Within ωB97M-V//ωB97X-D3(BJ), gaseous Fe(dmbd) (name: (2,3-dimethylbutadiene)iron) (remark: spin-contaminated) is found to have an energy change of the cation on relaxation from the neutral geometry of -0.48 eV.
Within ωB97X-D3(BJ), gaseous AlH(vinyl) (name: hydrido(vinyl)aluminium) is found to have an aluminum–hydrogen distance (centre to ligand) of 1.604 Å, an aluminum–carbon distance (centre to ligand) of 1.952 Å and an angle C-Al-H of 114 deg.
Interstitial H in cubic SrTiO3 in Pm-3m was studied in DD-RSH-CAM (remark: a lower state may be missing; this method missed its lab check), where its charge-state transition level (+1/0) referenced to the VBM equals 3.93 eV and its charge-state transition level (+1/0) under the CBM equals 0.33 eV.
NHN* dissociation to N2* + H* at the (111) surface of iridium was studied in harmonic transition-state theory on RPBE//rev-vdW-DF2 (remark: the saddle is mainly another motion than the bond's breaking), where its log10 of the rate constant of the forward reaction in s⁻¹ at 200 °C equals 8.8, its log10 of the rate constant of the forward reaction in s⁻¹ at 300 °C equals 9.7, its log10 of the rate constant of the forward reaction in s⁻¹ at 400 °C equals 10.3 and its log10 of the site-normalized backward rate constant in s⁻¹ at unit coverages, 300 °C equals -2.8.